DFT results

Q: What does r2SCAN+rVV10 give for an antiparallel bilayer of H-WTe2 on ZrS2 in AbC BaB stacking (sites lettered from the bottom, anions in capitals, strained to a common lattice) (remark: not checked against measurements; rough, as the gap is nearly or fully closed)?
A: The energy relative to AbC AcA stacking is 28.69 meV per unit cell, the interlayer distance between facing atomic planes is 3.381 Å, the potential step ΔV (upper minus lower vacuum) is 442.9 mV, the interlayer shear phonon frequency with the layers treated as rigid is 10.7 cm-1, the LB mode frequency (rigid-layer approximation) is 29.8 cm-1 and the areal density of electrons transferred from the bottom to the top layer is -12.96 ×10¹² cm⁻².